At the scalar-relativistic ωB97M-V level, a neutral Y atom interacting with a neutral Os atom in vacuum (lowest electronic state found, relative to the separate atoms) (remark: not checked against measurements) shows a V(r = 0.35 Å) of 10002.0 eV, a V(r = 0.4 Å) of 6876.6 eV, a V(r = 0.45 Å) of 4831.2 eV, a V(r = 0.5 Å) of 3415.4 eV, a V(r = 0.6 Å) of 1808.1 eV and a V(r = 0.7 Å) of 1036.6 eV.
According to DD-RSH-CAM, the point defect Bi_Si in hexagonal MoSi2 (remark: a further charge may be stable; this method missed its lab check) has a highest stable charge q of 1 e and a lowest stable charge state of 0.00 e.
At the HSE06 ΔSCF on r2SCAN geometries level, the N_C–N_i pair in 4H-SiC (4H polytype, charge 0, on the C site with 4 Si at 1.88 to 1.90 Å, atom: Si with 1 N at 1.69 Å and 3 C at 1.85 to 1.88 Å, 1.7 Å from the defect) (remark: such values missed their lab check; the frozen core may make Si's shifts 10 to 20% too large) shows a ΔEB(Si 2p) relative to the same site in the perfect lattice of -0.08 eV and a Si 2p core-level binding energy shift relative to the average over Si sites in the perfect crystal of -0.06 eV.
According to r2SCAN with semicore states, a Ga atom (bonded to 4 O at 1.82 to 1.87 Å) (the 2nd highest in coupling of 3 such) in low-density a-InGaZnO4 (ρ = 5.53 g/cm³) (defect-free, quenched sample 1) (remark: such values missed their lab check; a learned potential made the glass) has a ⁷¹Ga QCC (C_Q) of 14.3 MHz.
According to ωB97M-V//ωB97X-D3(BJ), gaseous Al(SiH3)Cl⁻ (anion of: chloro(silyl)aluminium) has a lowest-energy spin multiplicity of 1.
According to RPBE, O interstitial solute at the Sigma 5 (210) symmetric tilt grain boundary with tilt axis [001] in CsCl-type NiAl (one solute atom per 0.73 nm²) (remark: not checked against measurements) has a Rice-Wang change in work of separation per solute atom, solute left in its as-cleaved position (negative if embrittling) of -0.97 eV.
According to harmonic transition-state theory on optB88-vdW//rev-vdW-DF2, the reaction NH2* + O* → NH* + OH* on N/Ti-terminated TiN(100) (remark: the same calculation in rev-vdW-DF2 missed its lab check on barriers) has a base-10 logarithm of the per-site forward rate constant in s⁻¹ at 200 °C and unit coverages of 6.2, a base-10 logarithm of the per-site forward rate constant in s⁻¹ at 300 °C and unit coverages of 7.2, a base-10 logarithm of the per-site forward rate constant in s⁻¹ at 400 °C and unit coverages of 7.9 and a log10(k_rev/s⁻¹) at 300 °C, per site at unit coverages of 12.3.
At the r2SCAN + harmonic transition-state theory level, missing O atom near the interface of amorphous HfO2 with amorphous SiO2 (0.3 Å into the amorphous HfO2 from interface 1, total charge +1, reaction: H in the O vacancy → the vacancy + H on a nearby anion) (remark: one path at one site in one model; only H's modes are counted, with one too many at the saddle; no tunnelling; not checked against measurements) shows a kf,H/kf,D at 125 °C of 1.4 and a kf,H/kf,D at 400 °C of 1.2.
At the ωB97M-V without VV10//ωB97X-D3(BJ) level, gaseous InCl(PH3) (name: chloro(phosphine)indium) (remark: not checked against measurements) shows a static isotropic electronic polarizability α_iso of 13.6 Å³.
At the PBE0-D3(BJ)//ωB97X-D3(BJ) level, the gas-phase electron-impact dissociative ionization SiCl2(NH3) + e⁻ → NH3⁺ + SiCl2 + 2e⁻ (remark: not checked against measurements) shows a 0 K thermochemical threshold energy of 10.95 eV.
According to rev-vdW-DF2//r2SCAN+rVV10, the reaction H2O(g) → OH* + H* (dissociative adsorption; OH goes to the Si atom and H to the Ge atom) at the two atoms of one dimer (bare Si and bare Ge) on otherwise H-saturated Si(001)(2×1) (2.36 nm² cell) (remark: r2SCAN+rVV10 missed its lab check on barriers) has a ΔE‡ (from the adsorbed state) of 0.37 eV, a TS energy vs. separated reactants of -0.30 eV and an Ea,rev of 1.79 eV.
At the DFT (LDA) level, TiO2:Al (rutile, 2 Al_Ti + 1 V_O in 8 f.u.) (lowest arrangement found, (110) film clamped to the lattice of IrO2, space group Cm, the ideal rutile cell's axes a ≤ b) (remark: not checked against measurements; the cell is polar, so this may be a frozen ferroelectric's response; undoped rutile TiO2 comes out much too soft; includes local shifts around the defects) shows a formal-charge ionic polarization of 23.0 μC cm⁻².
At the HISS level, the Mg_Si–Sn_Si pair in alpha-quartz SiO2 [P3221, #154] (net spin 2 μB at charge +2 and 1 μB at charge +1, in a metastable form at charge +1) (remark: it has rearranged away from the named sites; the same atoms are lower as another defect; a real capture probably passes through an excited state; such barriers missed their lab check, and real ones can be far lower) shows a hole capture barrier Eb (classical, CCD, initial charge state q = +1) of 0.06 eV and a Marcus barrier for hole capture in charge state +1 of 0.06 eV.
At the r2SCAN-D4//rev-vdW-DF2 level, solid Nb(C8H9S)5 (C8H9S has SMILES Cc1cccc(C)c1[S-]) (molecular crystal, space group P-1, 2 formula units per primitive cell) (remark: the same calculation in rev-vdW-DF2 missed its lab check on differences between like compounds) shows an energy of sublimation in the static-lattice approximation of 200.3 kJ/mol, a latent heat of sublimation at 298 K, estimated by subtracting 2RT from the static energy of 195.3 kJ/mol and a D4 term of the sublimation energy excluding zero-point and thermal effects of 150.5 kJ/mol.
At the harmonic transition-state theory on optB88-vdW//rev-vdW-DF2 level, H loss from cyclo[C(CH2CH3)CH2CH2CH2CH]* to the surface, giving cyclo[C(CH2CH3)CH2CH2CHCH]* + H*, on Mo(110) (remark: the same calculation in rev-vdW-DF2 missed its lab check on barriers) shows a log10 k_fwd (s⁻¹) at 200 °C of 9.8, a log10 k_fwd (s⁻¹) at 300 °C of 10.4, a log10 k_fwd (s⁻¹) at 400 °C of 10.8, a log10(k_rev/s⁻¹) at 300 °C, per site at unit coverages of 5.0 and a log10 of the reactive uptake coefficient per gas-surface collision at T = 300 °C of 0.0.
At the rev-vdW-DF2 on r2SCAN+rVV10 geometries level, one Cu atom on free-standing monolayer 1T-HfSe2 with one Se vacancy in the upper face (remark: the same calculation in r2SCAN+rVV10 missed its lab check) shows an E_bind at the most favourable binding site, free-atom reference, positive when bound of 3.31 eV, a penetration transition-state energy vs. free atom of -2.27 eV, a ΔE at the most stable site, relative to an adatom on the defect-free sheet of -0.78 eV and an energy change from an adatom on the pristine sheet to the transition state for crossing the sheet of 0.26 eV.
At the DFT (LDA) level, ZrO2 in the tetragonal P42/nmc structure with Al replacing 6.25% of the cations, charge-balanced by vacancies on 1.56% of the O sites (clamped to the polar phase's (001) plane at +1% biaxial strain, in its own lowest orientation, one quasi-random Zr30Al2O63 cell) (remark: not checked against measurements; the tetragonal cell is distorted, and is tetragonal only on average) shows a shortest edge length of the pseudo-cubic unit cell of 4.996 Å, an intermediate pseudocubic lattice parameter of 5.050 Å and a largest pseudocubic lattice parameter of 5.242 Å.
At the HISS level, O-vacancy defect near the interface of an amorphous SiO2 film on amorphous InGaZnO4 (model #2) (5.3 Å into the amorphous SiO2 from interface 2, total charge +1, reaction: among the atoms of Si-H-Si, a step that breaks O-Si and Si-H and forms Si-Si and O-H) (remark: one path at one site in one model; an end point may not be fully relaxed; may include a change elsewhere in the stack; the path dips below its start; the products have a lower arrangement; not checked against measurements) shows a reaction energy ΔEr (EFS − EIS) of 1.35 eV.
At the DFT-r2SCAN level, the Al_Si–O_i pair in diamond cubic Si [Fd-3m, #227] (in its lowest form at each charge) shows a lowest principal value of the elastic dipole tensor for q = +1, EF = E_VBM (positive = expansive) of -8.7 eV, an intermediate principal value of the elastic dipole tensor (positive = expansive) for charge state +1, Fermi level at the VBM of 11.1 eV and a P1 in the +1 charge state for EF = Ev (elastic dipole principal values ordered P1 ≥ P2 ≥ P3, positive for dilatation of the crystal) of 13.6 eV.
At the rev-vdW-DF2 level, the reaction Ni(CH2CHCH)* → Ni* + CH2CHCH* on Ni-terminated δ-Ni2Si(100) (axes b < a < c) (remark: the saddle has no imaginary mode on a rigid slab) shows a breaking Ni-C bond distance at the TS of 2.71 Å, a net Bader charge of the adsorbate at the transition state of -0.54 e and a ΔZPE‡ (forward) of -0.02 eV.
According to HSE06 on r2SCAN+rVV10 geometries, carbon-doped ZrO2, monoclinic P21/c polymorph, 3.12% cation-site doping (stress-free, one quasi-random Zr31CO64 cell) (remark: not checked against measurements) has a calculated band-gap energy (counting any defect levels) of 5.20 eV.
At the LAK on r2SCAN geometries level, 4H-SiC (P63mc) doped with boron to 1.0×10²¹ cm⁻³ (2.08% of the carbon sites) (periodic array of neutral dopants, site beside 4 Si (quasi-cubic), at the undoped r2SCAN lattice, site symmetry 3m, no spin-orbit coupling) (remark: the same calculation in HSE06 missed its lab check; another form is close in energy, and other methods may prefer it) shows a calculated change in Eg on adding as many holes to the undoped host in jellium of 0.026 eV, an optical mass m_opt with the acceptors replaced by host atoms and jellium at the same hole count of 1.07 m₀ and an unscreened ħω_p (undoped host, same hole concentration in jellium) of 1.14 eV.
At the LAK + Boltzmann transport with a constant relaxation time level, CrB-type NiZr (r2SCAN structure, axes a < c < b) (remark: the same calculation in r2SCAN missed its lab check on Hall coefficients for a constant mean free path; the lattice has imaginary phonons at 295 K in one or more functionals; a component's sign depends on the scattering that is assumed) shows an ordinary RH (B ∥ a, B → 0, 295 K) of -3.69 ×10⁻¹⁰ m³/C, an ordinary low-field Hall coefficient RH for B ∥ b at 295 K (negative for electrons) of -0.027 ×10⁻¹⁰ m³/C, a normal Hall coefficient at 295 K in a weak magnetic field parallel to c (negative for n-type conduction) of -2.76 ×10⁻¹⁰ m³/C and an orientationally averaged weak-field ordinary Hall coefficient at 295 K of -2.16 ×10⁻¹⁰ m³/C.
At the LAK on r2SCAN geometries level, an O atom (bonded to 3 In and 1 Zn; 2.99 Å from the defect) at an O vacancy (charge 0; the missing O was bonded to 3 In; nearest metals In at 1.7 Å, In at 1.8 Å, In at 2.8 Å, In at 3.3 Å and In at 3.7 Å) in amorphous oxide of In and Zn in the atomic ratio 2:1 (remark: such values missed their lab check; a learned potential made the glass) shows a ¹⁷O C_Q of -1.40 MHz.
According to r2SCAN+rVV10, the reaction Si-N + H2 → Si-H + H-N of one molecule with one Si-N bond in Si3N4 in non-crystalline form (at one 1.75 Å bond picked as typical, with the attacked Si bonded to 4 N, and the leaving N to 3 Si at angles of 113° and 123° to the bond, in the product) (remark: a learned potential made the glass; the attacked bond doesn't fully break) has a leaving-group distance d(Si–N_lg) at the attacked Si of 1.94 Å, a distance from the molecule-derived attacking H to the attacked Si site of 1.56 Å, a r(attacking H···transferred H) of 2.26 Å and a distance between the leaving-group nitrogen and the transferring hydrogen of 1.04 Å.
At the r2SCAN on r2SCAN+rVV10 geometries level, a surface Al atom (bonded to 3 O, and to C of the adsorbate; 0.7 Å above the adsorbate-free surface's top heavy atom) beside reacted SiHMe3 (split into C2H7Si (on Al and O) and CH3 (on Al)) on bare α-Al2O3(0001) (coverage 0.73 per nm²) (remark: other products may be lower) shows an atoms-in-molecules (AIM) charge on Al in the ground state of 2.43 e and an atoms-in-molecules (AIM) charge on Al with the core vacancy present and its charge counted of 2.78 e.
At the RPBE//rev-vdW-DF2 level, the step Al(CH3CH(CH2)CH3)Cl2* → AlCl2* + CH3CH(CH2)CH3* on the Al/Sc-terminated Al3Sc(111) surface (remark: this method puts whole depositions too far uphill) shows a ΔrE for separately adsorbed species of 0.23 eV.
At the transition-state theory with Eckart tunneling on ωB97M-V//ωB97X-D3(BJ) level, the formation of MoO2Br and HBr from MoO2Br2 and a free H atom via gas-phase abstraction (remark: not checked against measurements; a far lower saddle may exist; another path may be far faster) shows a log10 k at 100 °C (high-pressure limit, k in cm³ molecule⁻¹ s⁻¹) of -15.3, a log10 k at 200 °C (high-pressure limit, k in cm³ molecule⁻¹ s⁻¹) of -14.3, a log10 k at 300 °C (high-pressure limit, k in cm³ molecule⁻¹ s⁻¹) of -13.6 and a log10 k at 400 °C (high-pressure limit, k in cm³ molecule⁻¹ s⁻¹) of -13.2.
According to HSE06-D3(BJ)//r2SCAN+rVV10, the reaction HfCl2* + F* + SiCl4(g) → HfCl3* + SiFCl3(g) at a top Hf atom (originally bonded to 6 F) on amorphous HfF4 (1.39 nm² cell) (remark: not checked against measurements; a state may be metastable; one site of one small amorphous model) has a ΔE of ligand uptake of -0.12 eV.
According to scalar-relativistic r2SCAN, a neutral K atom interacting with a neutral Ti atom in vacuum (lowest electronic state found, spin-unrestricted) has a Nα − Nβ at R = 0.2 Å of 1, a Nα − Nβ at R = 0.25 Å of 3, a Nα − Nβ at R = 0.3 Å of 3, a Nα − Nβ at R = 0.35 Å of 3, a Nα − Nβ at R = 0.4 Å of 1 and a Nα − Nβ at R = 0.45 Å of 1.
At the HISS level, the point defect Hg_Ga in β-Ga2O3 (on the Ga site with 6 O neighbours at a mean 2.00 Å, net spin 2 μB at charge +1 and 1 μB at charge 0) (remark: the host also self-traps holes; such barriers missed their lab check, and real ones can be far lower) shows a hole capture barrier Eb (classical, CCD, initial charge state q = 0) of 0.13 eV and a Marcus barrier for hole capture in charge state 0 of 0.10 eV.
According to r2SCAN+rVV10, the reaction B2H6(g) → BH3* + BH3(g) (dissociative adsorption) at two bonded surface atoms (bare Ge and bare Ge) on otherwise H-covered Ge(110) (1.36 nm² cell) has a length of the newly formed B-Ge bond in the product of 2.09 Å.